DFT results

4H-SiC crystal grown in hydrogen (10^−4 bar, 2200 °C, anion share 0.9) with Al incorporated at 10^16.2 cm⁻³ and then heat-treated at 1250 °C; VASP (PBEsol with hybrid band edges) (remark: hydrogen from H2 or its compound with the anion, whichever gives it the lower chemical potential); log10 of the holes per cm³ 14.39; acceptor level 0.354 eV; log10 of the solubility per cm³ 20.34; supersaturation -2.63 eV